First-principles data

* oxidative addition reaction Rh(CH2CHCH2)(CO)2 + SiH2Cl2 → RhH(CH2CHCH2)(SiHCl2)(CO)2 in the gas phase: ωB97M-V//ωB97X-D3(BJ) (remark: this method missed its lab check on activation energies; part of the path wasn't followed, so the barrier may be higher; a lower saddle may exist) singlet TS enthalpy relative to isolated reactants (T = 298 K) -1.4 kJ mol⁻¹